Simulation summary

- hexagonal Ca1 Si1 Zn1 (P6_3/mmc, #194): r2SCAN+rVV10, from the Fermi surface ⟨ωp⟩ 1.55 eV
- CaIrAs (P213): r2SCAN, from the Fermi surface ⟨ωp⟩ 2.67 eV
- rhombohedral Au7 Co1 Cu2 O2 Pt1 (R3m, #160): r2SCAN+rVV10, from the Fermi surface ⟨ωp⟩ 5.90 eV
- Y3H2S2 (R-3m): r2SCAN, from the Fermi surface ⟨ωp⟩ 4.43 eV
- rhombohedral Cl2 P1 Zr2 (R-3m, #166): r2SCAN, from the Fermi surface ⟨ωp⟩ 4.37 eV
- monoclinic Cl3 Ge2 La3 (C2/m, #12): r2SCAN+rVV10, from the Fermi surface ⟨ωp⟩ 1.91 eV
- Hf2GeP (P63/mmc): r2SCAN, from the Fermi surface ⟨ωp⟩ 3.86 eV
- Nb2PTe2 (R-3m): r2SCAN+rVV10, from the Fermi surface ⟨ωp⟩ 3.45 eV